* GeSb₄S₇ in P2₁/m, P substituting for S (P(S)) (site 6 of 7), 1 out of 28: r²SCAN+rVV10 (remark: doubtful) net spin moment of the cell 1 μB
* wolframite-type MgWO4 in P2/c, Si substituting for W, 1 in 4: GGA-PBEsol net spin moment of the cell 2 μB, largest spin moment on one atom 0.509 μB